Computed values

When Ir1 Sc2 (#62) is calculated with r2SCAN, the main component V_zz of the EFG tensor at Ir is -16.2 ×10²¹ V/m², the quadrupole asymmetry parameter for iridium is 0.14, the Ir quadrupolar coupling constant C_Q (absolute value) is 320 MHz and the max. NQR freq. (Ir) is 160 MHz. When Fe2 Ir1 Si1 (#99) is calculated with r2SCAN, the main component V_zz of the EFG tensor at Ir is -7.79 ×10²¹ V/m², the quadrupole asymmetry parameter for iridium is 0.00, the Ir quadrupolar coupling constant C_Q (absolute value) is 154 MHz and the max. NQR freq. (Ir) is 76.9 MHz. When Ag1 Ba6 Pd2 Pt1 (#146) is calculated with r2SCAN, the main component V_zz of the EFG tensor at Pt is -3.35 ×10²¹ V/m² and the quadrupole asymmetry parameter for platinum is 0.00. We ran r2SCAN on NaAu(IO3)4 (P21/c) and found that its main component V_zz of the EFG tensor at Au is 6.73 ×10²¹ V/m² and its quadrupole asymmetry parameter for gold is 0.09. We ran r2SCAN on LaHgO2Br (P21/m) and found that its main component V_zz of the EFG tensor at Hg is -62.8 ×10²¹ V/m² and its quadrupole asymmetry parameter for mercury is 0.16. We ran r2SCAN on Ir2 Rh1 V1 (#63) and found that its main component V_zz of the EFG tensor at Ir is -7.45 ×10²¹ V/m², its quadrupole asymmetry parameter for iridium is 1, its Ir quadrupolar coupling constant C_Q (absolute value) is 147 MHz and its max. NQR freq. (Ir) is 84.8 MHz. We ran r2SCAN on Au1 Yb2 (#62) and found that its main component V_zz of the EFG tensor at Au is -8.36 ×10²¹ V/m², its quadrupole asymmetry parameter for gold is 0.39, its Au quadrupolar coupling constant C_Q (absolute value) is 111 MHz and its max. NQR freq. (Au) is 56.7 MHz. When Pt1 Sc1 Si3 (#10) is calculated with r2SCAN, the main component V_zz of the EFG tensor at Pt is -14.2 ×10²¹ V/m² and the quadrupole asymmetry parameter for platinum is 0.22. We ran r2SCAN+rVV10 on Au1 Cu1 Ga2 Te4 (#82) and found that its main component V_zz of the EFG tensor at Au is 0.78 ×10²¹ V/m² and its quadrupole asymmetry parameter for gold is 0.00. When Co5Ni4Pt (P1) is calculated with r2SCAN, the main component V_zz of the EFG tensor at Pt is -1.07 ×10²¹ V/m² and the quadrupole asymmetry parameter for platinum is 0.33. When Au1 C3 Sc4 (#194) is calculated with r2SCAN, the main component V_zz of the EFG tensor at Au is 18.1 ×10²¹ V/m², the quadrupole asymmetry parameter for gold is 0.00, the Au quadrupolar coupling constant C_Q (absolute value) is 240 MHz and the max. NQR freq. (Au) is 120 MHz. We ran r2SCAN on Ir2 Mg8 Ni1 (#12) and found that its main component V_zz of the EFG tensor at Ir is 4.99 ×10²¹ V/m² and its quadrupole asymmetry parameter for iridium is 0.87. When CaYSi2 (Cmcm) is calculated with r2SCAN, the main component V_zz of the EFG tensor at Ca is -0.86 ×10²¹ V/m², the quadrupole asymmetry parameter for calcium is 0.60, the Ca quadrupolar coupling constant C_Q (absolute value) is 0.850 MHz, the max. NQR freq. (Ca) is 0.175 MHz, the main component V_zz of the EFG tensor at Y is 4.96 ×10²¹ V/m² and the quadrupole asymmetry parameter for yttrium is 0.99. We ran r2SCAN on Au6 N1 Sr12 (#148) and found that its main component V_zz of the EFG tensor at Au is 14.0 ×10²¹ V/m², its quadrupole asymmetry parameter for gold is 0.80, its Au quadrupolar coupling constant C_Q (absolute value) is 185 MHz and its max. NQR freq. (Au) is 102 MHz. We ran r2SCAN on Au1 C1 Sb1 Y4 (#63) and found that its main component V_zz of the EFG tensor at Au is 44.4 ×10²¹ V/m², its quadrupole asymmetry parameter for gold is 0.27, its Au quadrupolar coupling constant C_Q (absolute value) is 587 MHz and its max. NQR freq. (Au) is 297 MHz. We ran r2SCAN on Hf1 Ni1 Pt1 Zn1 (#119) and found that its main component V_zz of the EFG tensor at Hf is -0.26 ×10²¹ V/m², its Hf quadrupolar coupling constant C_Q (absolute value) is 21.2 MHz and its max. NQR freq. (Hf) is 4.55 MHz. When Ag2 Ir1 La4 Pt1 (#10) is calculated with r2SCAN, the main component V_zz of the EFG tensor at Ir is -6.01 ×10²¹ V/m², the quadrupole asymmetry parameter for iridium is 0.49, the Ir quadrupolar coupling constant C_Q (absolute value) is 118 MHz, the max. NQR freq. (Ir) is 61.6 MHz, the main component V_zz of the EFG tensor at Pt is -6.51 ×10²¹ V/m² and the quadrupole asymmetry parameter for platinum is 0.08. When Ge2 Ir1 Mg3 Sc3 (#189) is calculated with r2SCAN, the main component V_zz of the EFG tensor at Ir is 14.3 ×10²¹ V/m², the quadrupole asymmetry parameter for iridium is 0.00, the Ir quadrupolar coupling constant C_Q (absolute value) is 282 MHz and the max. NQR freq. (Ir) is 141 MHz. We ran r2SCAN on Au1 Mg8 Pt2 (#12) and found that its main component V_zz of the EFG tensor at Pt is 6.35 ×10²¹ V/m², its quadrupole asymmetry parameter for platinum is 0.14, its main component V_zz of the EFG tensor at Au is -11.2 ×10²¹ V/m², its quadrupole asymmetry parameter for gold is 0.32, its Au quadrupolar coupling constant C_Q (absolute value) is 148 MHz and its max. NQR freq. (Au) is 75.2 MHz. We ran r2SCAN on Ag2 Au2 Zn7 (#44) and found that its main component V_zz of the EFG tensor at Au is 10.2 ×10²¹ V/m², its quadrupole asymmetry parameter for gold is 0.36, its Au quadrupolar coupling constant C_Q (absolute value) is 135 MHz and its max. NQR freq. (Au) is 68.8 MHz. When Au2 Pd1 Sn2 (#15) is calculated with r2SCAN, the main component V_zz of the EFG tensor at Au is 10.1 ×10²¹ V/m² and the quadrupole asymmetry parameter for gold is 0.36. When Au1 Hf1 Nb2 (#99) is calculated with r2SCAN, the main component V_zz of the EFG tensor at Hf is 6.08 ×10²¹ V/m², the Hf quadrupolar coupling constant C_Q (absolute value) is 496 MHz, the max. NQR freq. (Hf) is 106 MHz, the main component V_zz of the EFG tensor at Au is -21.5 ×10²¹ V/m² and the quadrupole asymmetry parameter for gold is 0.00. When Ca2MnIr4Ga3 (P-4m2) is calculated with r2SCAN, the main component V_zz of the EFG tensor at Mn is 0.38 ×10²¹ V/m². When Ca2 Ir3 Nb1 (#194) is calculated with r2SCAN, the main component V_zz of the EFG tensor at Ir is 32.6 ×10²¹ V/m², the quadrupole asymmetry parameter for iridium is 0.27, the Ir quadrupolar coupling constant C_Q (absolute value) is 643 MHz and the max. NQR freq. (Ir) is 325 MHz.